Calculated properties

HISS + one-dimensional multiphonon theory with HSE06 coupling predicts that a carbon atom occupying an aluminum lattice site (C$_{Al}$) in corundum (Al$_{2}$O$_{3}$) (N↑ − N↓ equivalent to 1 μB at q = 0 and 0 μB at q = -1) (remark: it has rearranged away from the named sites; other routes probably dominate; such values missed their lab check badly, and real capture can be far faster) has a direct multiphonon capture cross-section at 300 K (hole capture at charge -1) of 2.9e-22 cm².
a mean-field microkinetic model on r2SCAN+rVV10//rev-vdW-DF2 (worse than guessing on published processes) predicts that thermal ALD of W on W(110) from WH2Cp2, then N2O (doses: 10 Pa for 2 s then 100 Pa for 10 s, with 5 s purges) (remark: this model missed its lab check; the precursor already loosens a ligand as it lands; the model has no sink for the precursor's carbon, so any that stays limits growth; saturation is unsure, as dense layers rebuild the surface; no growth of W, with solid W17O47 favoured; that may be false, as this functional puts deposition too far uphill) has a net W growth per cycle (300 °C) of 0.00 atoms/nm².
hybrid DFT (HSE06) gives a phosphorus–phosphorus defect pair (P$_{C}$–P$_{Si}$) in 4H-SiC (4H polytype, charge +1, spin 1/2, on the hexagonal site of C and the quasi-cubic site of Si, about Cs symmetry, nucleus: Si with 4 C at 1.87 to 1.91 Å, 3.11 Å from the atom with the most spin, mean of 2 alike) (remark: this charge is never the stable one; rough, as it's sensitive to the k-mesh; the isotropic part lacks core polarization) a principal ²⁹Si hyperfine value (smallest in size) of -15.5 MHz, a principal ²⁹Si hyperfine value (middle in size) of -15.8 MHz and a principal ²⁹Si hyperfine value (largest in size) of -19.3 MHz.
r2SCAN+rVV10 predicts that a shorted capacitor of polar (Pca21) Hf0.5Zr0.5O2 (001) on Ti-ended TiN(111) and under Pd(111) (8 cation planes thick, ordered alloy, rock-salt TiN and fcc Pd strained to fit the film, abrupt single-domain model, polarization counted from cubic fluorite, polarized toward the top interface, at the interface that the polarization points away from) (remark: not checked against measurements; the top electrode is strained by up to 5.4%) has an areal density of contacts from the film's Hf to the electrode's Ti of 13.9 per nm², a shortest length of contacts from the film's Hf to the electrode's Ti of 3.00 Å and a mean length of contacts from the film's Hf to the electrode's Ti of 3.50 Å.
LAK on r2SCAN geometries gives an In atom (bonded to 6 O; to 5 O without the defect; 2.64 Å from the defect) at interstitial H (charge +1; as a hydroxyl; nearest metals Zn at 2.3 Å, In at 2.6 Å, In at 2.6 Å, In at 2.6 Å and In at 3.0 Å) in amorphous In-Ga-Zn oxide (In:Ga:Zn = 3:1:1) (remark: such values missed their lab check, which had only other elements; a learned potential made the glass; the structure isn't a minimum in HSE06; includes a lasting rearrangement of the glass) a quadrupole coupling C_Q of ¹¹⁵In of -123 MHz.
harmonic transition-state theory on rev-vdW-DF2 predicts that the reaction Ti(cyclo[CCHCHCHCH])(Cp)* → Ti(Cp)* + cyclo[CCHCHCHCH]* on Si/Ti-terminated C54-TiSi2(131) (axes a < b < c) (remark: this method missed its lab check on barriers; the saddle has no imaginary mode on a rigid slab) has a log10 of the backward rate constant in s⁻¹ (300 °C, per site at unit coverages) of 7.4.
ωB97M-V/C-PCM//B3LYP-D4 with no outer waters and a literature proton hydration energy predicts that the reaction [Co(NO$_{3}$)(H$_{2}$O)$_{5}$]²⁺ ⇌ [Co(NO$_{3}$)(OH)(H$_{2}$O)$_{4}$]⁺ + H⁺ in aqueous solution (ligand, in any protonation state: nitrate) (remark: the same calculation in ωB97M-V/SMD missed its lab check; a closed shell was kept, though an open one is lower) has a pKa at 25 °C of -9.1.
DFT (r2SCAN) predicts that H_i defect in amorphous In-Sn-Zn oxide, cation ratio In:Sn:Zn = 4:1:1 (In–H–In bridge in charge state -1, bonds of 1.82 and 1.91 Å, min. H···O separation 2.49 Å) (remark: a learned potential made the glass; this method's wavenumbers just missed their lab check) has a highest harmonic wavenumber of H of 1667 cm-1 and a Bader charge of H of -0.42 e.
rev-vdW-DF2 gives atomic I adsorbed on Ru(0001) precovered with 2.9 CH2CHCH2 per nm² (1.02 nm² cell) a net Bader charge on the adsorbate of -0.23 e, a work function change on adsorption of 0.03 eV and a highest harmonic wavenumber of the adsorbate of 119 cm-1.
rev-vdW-DF2 predicts that the surface reaction CHCHCHCC* + O* ⟶ CCHCHCC* + OH* on the Ir(100) slab (remark: not checked against measurements) has a reaction energy (each species adsorbed separately) of 0.19 eV.
PBEsol on HSE06 geometries predicts that C on O's site next to N on O's site in monoclinic ZrO2 (P21/c) (charge 0, spin 1/2, on the O site with 4 Zr at a mean 2.21 Å and the O site with 3 Zr at a mean 2.09 Å, about C1 symmetry, nucleus: Zr with 5 O at 2.05 to 2.20 Å, 1 N at 2.11 Å and 1 C at 2.17 Å, 2.11 Å from the atom with the most spin) (remark: this charge is never the stable one) has a net spin on the atom (in its Voronoi cell) of 0.005 electrons.
transition-state theory on HSE06-D3(BJ)//r2SCAN+rVV10 gives the reaction H2S(g) → SH* + H* (dissociative adsorption; SH goes to the Ga atom and H to the Sb atom) at two bonded surface atoms (bare Ga and bare Sb) on adsorbate-free GaSb(110) (lateral cell area of 1.58 nm²) (remark: r2SCAN+rVV10 missed its lab check on barriers) a log10 of the rate of crossing the barrier in s⁻¹ (from the gas at 1 Torr, per free site, 400 °C) of 0.5, a log10 of the rate of crossing the barrier in s⁻¹ (from the gas at 1 Torr, per free site, 550 °C) of 0.9, a log10 of the rate of crossing the barrier in s⁻¹ (from the gas at 1 Torr, per free site, 700 °C) of 1.2, a log10 of the rate constant of crossing the barrier in s⁻¹ (from the adsorbed state, 400 °C) of 4.9, a log10 of the rate constant of crossing the barrier in s⁻¹ (from the adsorbed state, 550 °C) of 6.4 and a log10 of the rate constant of crossing the barrier in s⁻¹ (from the adsorbed state, 700 °C) of 7.4.
ωB97M-V//r2SCAN+rVV10 with a CCSD(T) cluster correction predicts that the reaction GeH3SiH3(g) + H* → GeH3* + SiH4(g) (exchange with a surface group; the molecule's Ge atom gives one of its own H atoms to the leaving group, and takes the surface's) at a surface Ge atom on H/Ge(001)-(2×1) (lateral cell area of 2.56 nm²) (remark: not checked against measurements) has an adsorption energy before reaction (negative if bound) of -0.51 eV, a reaction energy (from the separated reactants to the separated products) of -0.46 eV, a reaction energy (from the separated reactants to the adsorbed products, before desorption) of -0.76 eV and a desorption energy of the gaseous product of 0.30 eV.
rev-vdW-DF2 gives the band of the symmetric Mo-Cl stretch of Cl bonded to Mo (one mode per cell) at the reacting site before the step O-MoCl4* + SiH4 → O-MoHCl3* + SiH3Cl (earlier: MoCl5 binds at O-H and loses Cl as HCl) on α-cristobalite SiO$_{2}$(101) with a single-silanol density of 4.9 nm⁻² (A$_{cell}$ = 1.6 nm²) (remark: not checked against measurements) an infrared intensity (per cell, field normal to the surface) of 14 km/mol.
binary-encounter-Bethe (BEB) theory on G0W0 levels//ωB97X-D3(BJ) gives gaseous CoF(CO) (name: carbonylfluorocobalt) (remark: not checked against measurements) a peak total electron-impact ionization cross section of 8.20 Å² and an electron energy at the peak of the ionization cross section of 110 eV.
DFT (LDA) gives perovskite SrZrO3 with 6 Hf for Zr in 8 formula units (one quasi-random cell, stress-free, space group P21/m) (remark: not checked against measurements) a theoretical band gap of 4.02 eV.
DFT (r2SCAN) gives an In atom (bonded to 6 O; to 7 O without the defect; 2.53 Å from the defect) at an O vacancy (charge 0; the missing O was bonded to 2 In and 2 Ga; nearest metals Ga at 1.5 Å, Ga at 1.7 Å, In at 2.5 Å, In at 2.7 Å and In at 3.6 Å) in amorphous In-Ga-O with In:Ga = 3:1 (remark: not checked against measurements; a learned potential made the glass; with the core hole its sign may differ) an initial-state In 1s binding-energy shift (relative to its element's mean in the defect-free film) of -0.29 eV and an initial-state In 1s binding-energy shift (relative to the same atom without the defect) of 0.03 eV.
r2SCAN+rVV10 predicts that a single Zn adatom on Al(100) (remark: this method missed its lab check on barriers) has a hopping diffusion barrier in the easiest direction of 0.776 eV and a barrier for exchange with a surface atom of 0.416 eV.
DFT (r2SCAN) predicts that the Σ11 (113)[1-10] symmetric tilt grain boundary in fluorite NiSi2 (pulled along its normal at 0 K with the lateral lattice held, 42-site bicrystal 3.8 Å across at its narrowest with boundaries 12 Å apart, 450 eV cutoff, strain counted from the clean bicrystal's length, tension positive) has a normal stress (at 15% strain) of 16.2 GPa, a normal stress (at 18% strain) of 18.5 GPa and a normal stress (at 21% strain) of 16.5 GPa.
r2SCAN ΔSCF on HSE06 geometries gives an O atom (bonded to 1 Fe at 1.81 Å, 1 Al at 1.88 Å and 1 Ga at 2.08 Å; bonded to the added Fe; 0.7 Å into the amorphous InGaZnO4 from the interface) at Fe on Ga's site with added H (charge +1; spin moment 5 μB; 1.6 Å into the amorphous InGaZnO4 from the interface) in a stack of amorphous Al2O3 on amorphous InGaZnO4 (remark: atoms' shifts narrowly missed their lab check; one small model of the interface; the mean of any spin-split line) a core-level O 1s binding-energy shift (relative to the same atom without the defect) of 0.11 eV.
r2SCAN+rVV10//rev-vdW-DF2 gives the reaction Ti(C6H6)* → Ti(cyclo[CCHCHCHCHCH])* + H* on Si/Ti-terminated Ti5Si3(0001) (remark: this method puts whole depositions too far uphill; run without spin, with rev-vdW-DF2's change with spin added; the program warned about an electronic state) a reaction energy (each species adsorbed separately) of -0.77 eV.
RPBE on rescaled rev-vdW-DF2 geometries predicts that an interstitial N atom beneath the Al$_{3}$Ti(110) surface with Al termination (1.4 N atoms/nm², lowest-energy site 2.15–5 Å below the surface) (remark: the same calculation in rev-vdW-DF2 missed its lab check on pure metals) has an absorption energy (N taken from gaseous NH3 minus 3/2 H2, negative if exothermic) of 0.41 eV and an energy relative to N on the surface of 0.52 eV.
DFT (r2SCAN) gives In$_{2}$O$_{3}$ (Ia-3) doped on O sites at an atomic ratio Br/(Br + O) = 4.17% (1.9×10²¹ cm⁻³) (periodic array of neutral dopants, at the undoped r2SCAN lattice, site symmetry 1) (remark: not checked against measurements) a mean nearest-neighbor distance of Br of 2.583 Å, a shortest nearest-neighbor distance of Br of 2.462 Å, a longest nearest-neighbor distance of Br of 2.720 Å, a displacement of Br from the lattice site of 0.35 Å and a mean nearest-neighbor distance of the replaced atom in the undoped host of 2.188 Å.
CCSD(T)//ωB97X-D3(BJ) predicts that the gas-phase dissociative electron attachment e⁻ + LaCl2(OEt) → LaCl(OEt) + Cl⁻ (remark: not checked against measurements) has a thermochemical threshold energy at 0 K of 1.74 eV.
DFT (r2SCAN) predicts that a Zn atom (bonded to 4 O; 2.49 Å from the defect) at interstitial H (charge -1; as a hydroxyl; nearest metals In at 2.5 Å, Zn at 2.5 Å, Zn at 2.6 Å, Zn at 2.6 Å and Zn at 2.7 Å) in amorphous In-Zn-O with In:Zn = 1:3 (remark: not checked against measurements; a learned potential made the glass; it may ionize in a larger cell; metals trap two of the electrons, and in HSE06 such forms are almost never as stable as charge +1; includes a lasting rearrangement of the glass; without the cell's charged background, about 0.2 eV higher per unit of positive charge; with the core hole its sign may differ) has an initial-state Zn 1s binding-energy shift (relative to its element's mean in the defect-free film) of -0.19 eV and an initial-state Zn 1s binding-energy shift (relative to the same atom without the defect) of 0.12 eV.
r2SCAN+rVV10//rev-vdW-DF2 gives the reaction Co(iPr-dad)2* → Co(CH3CH(CH3)NCHCNCH(CH3)CH3)(iPr-dad)* + H* on Co/Si-terminated CoSi(100) precovered with 10.2 H per nm² (1.56 nm² cell, iPr-dad: 1,4-diisopropyl-1,4-diazabutadiene) (remark: the same calculation in rev-vdW-DF2 missed its lab check on clean surfaces' barriers; the energy of spin polarization is rev-vdW-DF2's; the slab's lower magnetic state isn't used) an activation barrier from the adsorbed reactant of 1.64 eV.
ωB97X-D3(BJ) predicts that gaseous MoO2(NH2NH)(acac) (acac: acetylacetonate) has a dipole moment of 6.95 D.
harmonic transition-state theory on optB88-vdW//rev-vdW-DF2 predicts that the reaction Al(CH3)Cl* → AlCl* + CH3* on Al/Cu-terminated θ-CuAl2(101) (remark: the same calculation in rev-vdW-DF2 missed its lab check on barriers) has a log10 of the forward rate constant in s⁻¹ (200 °C) of 4.2, a log10 of the forward rate constant in s⁻¹ (300 °C) of 5.5, a log10 of the forward rate constant in s⁻¹ (400 °C) of 6.4 and a log10 of the backward rate constant in s⁻¹ (300 °C, per site at unit coverages) of 6.8.
rev-vdW-DF2//r2SCAN+rVV10 predicts that the reaction H2S(g) → S(surface) + H2(g) on S/NiSi(010) (coverage 14.2 atoms nm⁻², clean starting surface, Pnma cell with b shortest) (A = 1.13 nm² per surface cell) (remark: not checked against measurements; a rebuilt layer, which a real surface needn't reach; the starting surface has a lower form) has a mean reaction energy (from zero up to this coverage) of -1.07 eV.
transition-state theory on rev-vdW-DF2//r2SCAN+rVV10 predicts that the reaction Si-H* + P(NMe2)3 → Si-P(NMe2)2* + HNMe2 (ligand exchange on a hydrogen-ended surface) on Si(100)-(2×1), with one H on each dimer atom (1.18 nm² cell) (remark: not checked against measurements) has a log10 of the rate constant of crossing the barrier in s⁻¹ (from the adsorbed state, 100 °C) of -1.4, a log10 of the rate constant of crossing the barrier in s⁻¹ (from the adsorbed state, 200 °C) of 1.7, a log10 of the rate constant of crossing the barrier in s⁻¹ (from the adsorbed state, 300 °C) of 3.7 and a log10 of the rate constant of crossing the barrier in s⁻¹ (from the adsorbed state, 400 °C) of 5.1.
DFT (r2SCAN) gives a phosphorus atom occupying an aluminum lattice site (P$_{Al}$) in wurtzite AlN (charge +2, C3v symmetry, atom: the defect's P, with 4 N as neighbours) an on-site force constant (stiffest axis, with all other atoms held) of 39.9 eV/Å², an on-site force constant (middle axis, with all other atoms held) of 39.9 eV/Å² and an on-site force constant (softest axis, with all other atoms held) of 38.4 eV/Å².
DFT (LDA) predicts that an antiparallel bilayer of Bi2Te3 sliding from AbCaB CbAcB to AbCaB AcBaC stacking (stacking listed bottom to top, anions in uppercase) (remark: the same calculation in r2SCAN+rVV10 missed its lab check) has a width of a shear domain wall (Frenkel-Kontorova model) of 2.74 nm.